Q: What does PBEsol on r2SCAN geometries give for the (0001) extrinsic stacking fault in Si (P6_3/mmc, No. 194) (remark: not checked against measurements)?
A: The planar fault energy is -83.9 mJ/m².

Task: estimate the DFT-LDA result for hexagonal 4H-CdTiO3 (under stress-free conditions) (remark: not checked against measurements; the 4H hexagonal cell's phonons weren't tested).
Answer: relative energy (perovskite = 0) 278.2 meV per formula unit

Task: estimate the rev-vdW-DF2//r2SCAN+rVV10 result for the reaction C4H12NOSi* + H2 → C4H13NOSi + H* at a full inhibitor layer of bis(dimethylamino)dimethylsilane (bound by SiMe2(NMe2)2 + H* → SiC4H12N* + C2H7N; 1.8 per nm²) on a-Al2O3 with a surface OH coverage of 7.2 per nm² (1.11 nm² surface unit cell) (remark: r2SCAN+rVV10 missed its lab check on layers' densities and losses; one patch of a glass that a learned potential made; the slab has a lower form).
Answer: E(adsorbed products) − E(separated reactants) 1.80 eV, reaction energy including product desorption, relative to the separated reactants 2.23 eV and energy of desorption of the volatile product 0.43 eV

Q: What does RPBE//r2SCAN+rVV10 give for the etch step (*N)2(*NH)Si(SH) + H2O(g) → (*N)2Si(OH)(SH)···*NH2 (H2O adding across the Si-N back bond (to *NH)) on β-Si3N4(0001) surface with 6.0 NH2 groups and 6.0 NH groups per nm² (1.50 nm² supercell) (remark: r2SCAN+rVV10 missed its lab check on barriers)?
A: The activation energy from the adsorbed state is 2.20 eV, the TS energy relative to isolated reactants is 2.08 eV and the backward barrier is 0.64 eV.

Q: What does ωB97M-V//ωB97X-D3(BJ) give for gaseous CCl2Br⁻ (anion of: bromodichloromethyl radical)?
A: The multiplicity of the most stable spin state is 1.

Task: estimate the scalar-relativistic CCSD(T) result for a two-atom system of uncharged As and Ba in free space (different orbitals for different spins, lowest state found) (remark: unlike r2SCAN's).
Answer: net number of unpaired spins at a separation of 0.7 Å 1

Task: estimate the r2SCAN+rVV10//rev-vdW-DF2 result for the surface reaction HCO_ads → CH_ads + O_ads on single-crystal Co(0001) (remark: the same calculation in rev-vdW-DF2 missed its lab check).
Answer: activation barrier relative to the adsorbed reactant 0.76 eV

Q: What does LAK on r2SCAN geometries give for an In atom (neighbours O at 2.04, 2.09, 2.10, 2.11 and 2.26 Å; nearest metal Zn at 2.85 Å; 6.44 Å from the defect) at an O vacancy holding one H (charge 0; as H on metal; the missing O was bonded to 2 Ga and 2 Zn; nearest metals Ga at 1.7 Å, Zn at 2.5 Å, Ga at 2.9 Å, In at 3.3 Å and Zn at 3.5 Å) in amorphous InGaZnO4 of low density (5.24 g/cm³) (remark: not checked against measurements; a learned potential made the glass; the isotropic part lacks core polarization; this form is never the stable one in HSE06)?
A: The isotropic hyperfine parameter a for In-115 is 51.6 MHz, the principal ¹¹⁵In hyperfine coupling constant of least magnitude is 47.8 MHz, the ¹¹⁵In hyperfine coupling tensor principal component (intermediate in magnitude) is 48.9 MHz and the ¹¹⁵In hyperfine coupling tensor principal component (largest in magnitude) is 58.3 MHz.

Q: What does r2SCAN+rVV10 give for tetragonal (P42/nmc) ZrO2 with Ce on 12.5% of the cation sites, with the dopants clustered on neighbouring sites (stress-free, Zr28Ce4O64 cell)?
A: The unit-cell volume per cation site is 34.40 Å³.

Q: What does ωB97M-V/SMD//B3LYP-D4 give for the first transition state in the aqueous cleavage of the Ge-Cl bond of Ge(OH)3-Cl by HF2⁻ (3 further explicit waters, etchant at 1 mol/L, associative path; at this point: Ge-F forms and H transfer)?
A: The WBI of the Ge–Cl bond to the leaving group is 0.76, the IAO partial charge of the central Ge is 1.60 e, the IAO atomic charge on the departing Cl atom is -0.42 e and the Ge-F Wiberg bond order (forming bond) is 0.16.

Task: estimate the B3LYP-D4/C-PCM result for the third intermediate in the aqueous cleavage of the In-O bond of In(OH)2(H2O)-OZn(OH)(H2O)2 (a cluster model of an oxide of In, Ga, Zn or Sn, such as IGZO or ITO) by H2O2 (keeping its O-O bond) (3 further explicit waters, etchant at 1 mol/L, a path on which the metal first binds the new group; at this point: with the bond whole and a new group other than water on the metal).
Answer: interatomic distance r(In-O) for the bond to the departing group 2.438 Å

Q: What does HSE06 on r2SCAN geometries give for an O atom (bonded to 3 Zn at 1.86 to 1.92 Å) (the lower in coupling of 2 such) in amorphous InGaZnO_x (In/Ga/Zn molar ratio 1/3/6) (non-defective cell, melt-quench realization 1) (remark: such values missed their lab check; a learned potential made the glass)?
A: The ¹⁷O C_Q is 3.69 MHz.

Q: What does PBEsol on r2SCAN+rVV10 geometries give for perovskite SrTiO3 ((001) film clamped to the lattice of SrNbO3, space group Ima2, pseudocubic axes a ≤ b) (remark: not checked against measurements)?
A: The average Born effective charge of O along the a axis is -2.78 e, the average Z*bb(O) is -2.78 e and the Born effective charge along c averaged over all O ions is -3.14 e.

Q: What does CCSD(T)//PBE0-D3(BJ) give for the gas-phase reaction Ga(iPr)3 + H2O → Ga(iPr)2(OH) + C3H8 (remark: not checked against measurements; the barrier from the reactants' complex may be much higher)?
A: The enthalpy of activation at 298 K (one step, relative to separated reactants) is 41.5 kJ/mol.

Task: estimate the r2SCAN+rVV10 result for wurtzite-structure GaN with 58.3% of its cation sites occupied by Sc (zero stress, one Sc28Ga20N48 special quasirandom structure (SQS), single-domain).
Answer: clamped-ion piezoelectric stress constant e33 -0.58 C/m2, e33 − e33^(0), with e33^(0) the clamped-ion term 4.60 C/m2 and clamped-ion C33 297 GPa

Q: What does ωB97M-V/SMD//B3LYP-D4 give for the aqueous cleavage of the Si-O bond of SiF3-OSiH3 (a cluster model of SiO2) by water (helped by H2SO4) (3 further explicit waters, etchant at 1 mol/L, its parts already together, associative path) (remark: this method missed its lab check)?
A: The electronic energy of adduct INT3 minus the sum of the electronic energies of the isolated reactants is -24.3 kJ/mol and the electronic energy of the product complex relative to the isolated reactants is -27.5 kJ/mol.

Task: estimate the a collision-limit estimate on ωB97M(2)//PBE0-D3(BJ) result for the gas-phase reaction [V(OH)4]2 → 2 V(OH)4 (remark: not checked against measurements; a ground state's spin is unsure).
Answer: common logarithm of an upper bound on the high-pressure-limit rate constant in s⁻¹ at 200 °C 9.2, common logarithm of an upper bound on the high-pressure-limit rate constant in s⁻¹ at 300 °C 11.2 and common logarithm of an upper bound on the high-pressure-limit rate constant in s⁻¹ at 400 °C 12.5

Q: What does r2SCAN+rVV10 give for HfCl4 adsorbed on a full inhibitor layer of tris(dimethylamino)(methyl)silane (bound by SiMe(NMe2)3 → SiC5H15N2* + C2H6N*; 1.3 per nm²), less one molecule per cell, on bare tungsten(110) (1.48 nm² surface unit cell) (remark: not checked against measurements)?
A: The energy change on adsorption of the intact molecule (negative if bound) is -3.25 eV.

Task: estimate the PBE0-D3(BJ)//ωB97X-D3(BJ) result for SeO⁺ formation from gas-phase SeOCl (e⁻ + SeOCl → SeO⁺ + Cl + 2e⁻) (remark: not checked against measurements).
Answer: thermochemical threshold at 0 K 12.52 eV

Q: What does PBE0-D3(BJ)/SMD//B3LYP-D4 give for the aqueous reaction H3PO4 + Ga(OH)2(OGaF(OH)(H2O))(H2O) → P(O)(OH)2(OGaF(OH)(H2O)) + Ga(OH)3(H2O) (in pure water, 1 M undissociated molecules, continuum solvation only) (remark: checked against only a few measurements)?
A: The ΔG at 25 °C is 4.1 kJ/mol.

Q: What does LAK on r2SCAN geometries give for heavily B-doped Si3Ge (P-4m2) with 6.25% substitution on the Ge sublattice (7.5×10²⁰ cm⁻³) (non-SOC calculation, ordered alloy host at its undoped r2SCAN lattice constants, periodic neutral impurity array) (remark: not checked against measurements)?
A: The VBM position above EF in the charged, jellium-compensated undoped cell with the same hole count is 0.278 eV.

Q: What does RPBE give for a single Ru adatom on Ru(10-10) (remark: the same calculation in r2SCAN+rVV10 missed its lab check on barriers; the program warned about an electronic state; functionals disagree on its spin; the slab's magnetism may be an artefact)?
A: The Ea for exchange with a surface atom is 1.676 eV.

Q: What does r2SCAN+rVV10 give for a 4-layer stack of H-MoTe2 in AbA CaC AbA BaB stacking (sites lettered from the bottom, anions in capitals) (remark: not checked against measurements)?
A: The valence band maximum at the Γ point with respect to the top-surface vacuum level is -5.011 eV, the layer-projected weight of the valence band maximum (VBM) on layer 1 from the bottom is 5 %, the layer-projected weight of the valence band maximum (VBM) on layer 2 from the bottom is 26 %, the layer-projected weight of the valence band maximum (VBM) on layer 3 from the bottom is 51 %, the layer-projected weight of the valence band maximum (VBM) on layer 4 from the bottom is 19 % and the energy of the conduction band bottom at 0.60 of the Γ-to-K line with the top-side vacuum level set to zero is -3.998 eV.

Q: What does ωB97X-D3(BJ) give for gaseous SeO2Br2⁺ (doublet, cation of: dibromodioxoselenium) (remark: the ion is at best metastable)?
A: The vibrational zero-point energy is 0.210 eV, the lowest harmonic vibrational wavenumber is 97 1/cm and the ω_max (harmonic) is 1090 1/cm.

Q: What does r2SCAN-D4//PBE0-D3(BJ) give for the gas-phase reaction VH4 + H2O → VH3(OH) + H2 (remark: not checked against measurements)?
A: The enthalpy change of the reaction at 298 K is -192.6 kJ/mol.

Task: estimate the r2SCAN+rVV10 result for the reaction O-H* + TiCl4 → O-TiCl3* + HCl at a full inhibitor layer of aniline (bound by aniline + OH* → C6H6N* + H2O; 2.7 per nm²), less one molecule per cell, on amorphous TiO2 with 4.1 OH per nm² (1.46 nm² cell) (remark: one patch of a glass that a learned potential made).
Answer: transition-state H–Cl distance (reacting atoms) 1.55 Å, transition-state Ti–O distance (reacting atoms) 2.04 Å, transition-state O–H distance (reacting atoms) 1.21 Å and transition-state Ti–Cl distance (reacting atoms) 2.76 Å

Task: estimate the r2SCAN + a Boltzmann size-effect model result for LuPd2Si2 (lutetium palladium silicide) (I4/mmm, No. 139) (J ∥ [100] on (001), single crystal, Fuchs-Sondheimer-type diffuse surfaces with p = 0) (remark: not checked against measurements; its bulk resistivity comes from a calculation that missed its lab check).
Answer: square-wire resistivity at 295 K and 5 nm linewidth 56.9 μΩ cm, square-wire resistivity at 295 K and 10 nm linewidth 39.1 μΩ cm and square-wire resistivity at 295 K and 20 nm linewidth 30.2 μΩ cm

Task: estimate the DFT-LDA result for ZrO2, tetragonal, S.G. P42/nmc, 12.5% of cation sites occupied by Sn (fully relaxed Zr28Sn4O64 supercell, one special quasi-random structure) (remark: not checked against measurements).
Answer: calculated bandgap energy (counting any defect levels) 3.71 eV

Q: What does RPBE//rev-vdW-DF2 give for CH3C(CH)(CH3)NH2/Ir(111) (remark: the same calculation in rev-vdW-DF2 missed its lab check)?
A: The E_f [CH4(g)/NH3(g)/H2(g) reference] is 3.55 eV.

Q: What does rev-vdW-DF2 give for WCl6 (tungsten chloride) (R-3, No. 148) (remark: has imaginary modes)?
A: The energy difference E(P-3m1) − E(this phase) is 0.000 eV per atom.

Task: estimate the r2SCAN+rVV10 result for an Pb atom adsorbed on free-standing graphene containing a divacancy with 4 N-for-C substitutions around its edge (remark: not checked against measurements).
Answer: cross-layer diffusion barrier starting at the landing site 4.99 eV

Task: estimate the RPBE//r2SCAN+rVV10 result for the reaction SiH4(g) → SiH3* + H* (dissociative adsorption; SiH3 goes to the Si atom and H to the Ga atom) at the two atoms of one dimer (bare Si and bare Ga) on clean Si(001)-2×1 (2.36 nm² cell) (remark: r2SCAN+rVV10 missed its lab check on barriers; a lower path may exist).
Answer: activation energy from the adsorbed state 0.56 eV, ETS relative to separated reactants 0.71 eV, reverse activation barrier Ea(rev) 1.51 eV and overall barrier height, largest energy difference between any state and a later, higher one 0.71 eV